According to GGA-PBEsol, the (110) Co$_2$Pt$_2$NiAl surface (P4mm) (5.7 Å thick layer) has a density of states within about 0.2 eV of the Fermi energy of 1.296 states/eV per atom, a spin polarization near E$_F$ of -54.07 % and a max. atomic spin moment m$_s$ of 2.081 μB.

According to GGA-PBEsol, CaPd$_4$Au$_8$ (C2/m) has a density of states within about 0.4 eV of the Fermi energy of 0.416 states/eV per atom.